Simulation summary

crystal; symmetry; case; theory; result
monoclinic BiInCsSb; Pc; temperature: 300, doping: 20; r2SCAN; "inertial (conductivity) effective mass at 300 K with 10²⁰ electrons/cm³ 0.47 m_0; n-type Fermi surface complexity factor Nv*K* at 10²⁰ cm⁻³ and 300 K 1.8; n-type PF_max (300 K, τ = 10 fs) 6.6 μW/(cm K²); doping-optimised n-type power factor along the most favourable axis at 300 K for a 10 fs scattering time 11.3 μW/(cm K²); peak σS² along the most favorable axis relative to σS² along the least favorable axis at equal n-type doping (300 K) 19.3; transport effective mass of holes for p = 10²⁰ cm⁻³ at 300 K 0.47 m_0"
tetragonal Cd4RbAs3; P4/mmm; temperature: 300, doping: 20; r2SCAN with spin-orbit coupling; "inertial (conductivity) effective mass at 300 K with 10²⁰ electrons/cm³ 0.23 m_0; n-type PF_max (300 K, τ = 10 fs) 1.0 μW/(cm K²); doping-optimised n-type power factor along the most favourable axis at 300 K for a 10 fs scattering time 11.3 μW/(cm K²); transport effective mass of holes for p = 10²⁰ cm⁻³ at 300 K 0.87 m_0; maximum p-type power factor at 300 K (τ = 10 fs) 3.2 μW/(cm K²); maximum p-type power factor along the best axis at 300 K (τ = 10 fs) 8.8 μW/(cm K²)"